Calculated properties

With r²SCAN with HSE06 band edges, we obtain for C on O's site in KBePO4 in Pna21 (site 4a at 0.01 0.59 0.01) a zero-phonon energy for hole capture at a centre of charge 0 of 3.99 eV, a structural relaxation energy after a defect of charge 0 captures a hole of 1.32 eV, a ⟨ħω⟩ (h⁺ capture, initial q = 0) of 100 meV, a lower bound on the electron–phonon coupling strength (Huang–Rhys S) for hole capture at defect charge 0 of 13.2, a classical barrier for nonradiative hole capture in charge state 0 of 1.34 eV and a PL peak position for radiative hole capture by the 0 charge state of 2.66 eV.

Calculations on the Zn_Si defect in α-Si3N4 in P31c (6c (0.09, 0.83, 0.29)) with r²SCAN with HSE06 band edges (remark: further charges may be stable) yield a 0–0 transition energy for electron capture starting from charge state -1 of 4.17 eV, a relaxation energy E_rel (electron capture, initial charge -1) of 0.77 eV, an average phonon energy ⟨ħω⟩ for electron trapping at a defect of charge -1 of 96 meV, a Huang–Rhys factor (lower bound) for electron capture in the -1 charge state of 8.0, a classical barrier for nonradiative electron capture in the -1 charge state of 3.76 eV and a peak photon energy emitted if electron capture by the -1 charge state is radiative of 3.40 eV.

Calculations on the S_Hg defect in magnesium mercury sulfide (Mg4HgS5) in R3m with r²SCAN with HSE06 band edges (remark: further charges may be stable) yield a zero-phonon energy for hole capture at a centre of charge -2 of 1.49 eV, a structural relaxation energy after a defect of charge -2 captures a hole of 0.66 eV, a PL peak position for radiative hole capture by the -2 charge state of 0.83 eV and a free-to-bound emission linewidth at 300 K (hole capture in charge state -2) of 0.45 eV.

With r²SCAN with HSE06 band edges, we obtain for the O_i defect in lithium scandium oxide (LiScO2) in I41/amd (remark: further charges may be stable) a zero-phonon energy for hole capture at a centre of charge -2 of 3.20 eV, a structural relaxation energy after a defect of charge -2 captures a hole of 1.75 eV, a PL peak position for radiative hole capture by the -2 charge state of 1.45 eV and a free-to-bound emission linewidth at 300 K (hole capture in charge state -2) of 0.82 eV.